At the GGA-PBEsol level, Au substituting for Pt (site 1 of 3) in La2Pt4Al3Si (P-4m2) (1 in 16) (remark: doubtful) shows a substitution energy of 0.8 eV.
According to HSE, Nb substituting for Mo in VMo2CrN4 (P-6m2) (1 in 8) has a substitution energy of -1.3 eV.
According to vdW-DF3-opt2, C_{Zn} in ilmenite-type ZnSnO3 (1 in 8) (remark: doubtful: it includes the strain energy of another functional's geometry) has a substitution energy of 4.6 eV.
According to HSE, Sb_{Te} (site 2 of 3) in Cd5ZnSe3Te3 (#156) (1 in 9) (remark: doubtful: it includes the strain energy of another functional's geometry) has a substitution energy of 2.1 eV.